Simulation summary

Au1 Cu1 Sn2 (space group P-3m1) by PET-OMat-S (machine-learned potential) -> V/N 22 Å3/atom
Cs1 Fe1 O4 Sn1 (space group Imm2) by PBE+U -> V/N 22 Å3/atom
PtSSe, sheet by GGA-PBE -> softest optical mode frequency at q = 0 (negative if unstable) 200.7 1/cm
Hf1 O4 Si1 (space group Cmmm), -3% biaxial strain parallel to (001) by PET-OMAD-S (machine-learned potential) -> energy difference ΔE with respect to the unstrained lattice 28.34 meV per atom, ⟨σ∥⟩ (tension positive) -15.54 GPa
Ge2 Pb1 Si1 (space group P-4m2) by GGA-PBEsol (remark: doubtful) -> N(E) within ~0.2 eV of EF 0.113 states/eV per atom
calcite-type GaBO₃, -1.5% uniaxial strain parallel to [1-100] by GGA-PBEsol -> mean lateral strain ε_lat 0.464 %
Ni1 Pt1 Sn2 Ti2 (space group R3m) by GGA-PBEsol (remark: doubtful) -> hole eff. mass (directional harmonic avg.) 0.912 mₑ
N5 Sc3 Y2 (space group R-3m), -1.5% biaxial strain parallel to (0001) by GGA-PBE -> V/N 13 Å3/atom
InAlN2 (space group P3m1), +0.5% biaxial strain in the (0001) plane by PET-OMAD-S (machine-learned potential) -> energy difference ΔE with respect to the unstrained lattice 0.672 meV per atom, ⟨σ∥⟩ (tension positive) 1.611 GPa
As5 Ga1 In5 P1 (space group Cm) by r²SCAN -> theoretical smallest valence-to-conduction band gap at the same k-point 0.305 eV
rocksalt AgCl (space group Fm-3m), +4.5% shear, axes [001] and [110] by GGA-PBEsol -> energy difference ΔE with respect to the unstrained lattice 0.597 meV per atom, shearing stress (τ) 0.212 GPa
C1 Li1 (space group Immm), +1.5% uniaxial strain parallel to [001] by GGA-PBE -> energy difference ΔE with respect to the unstrained lattice 0.373 meV per atom, uniaxial stress (tension positive) 1.210 GPa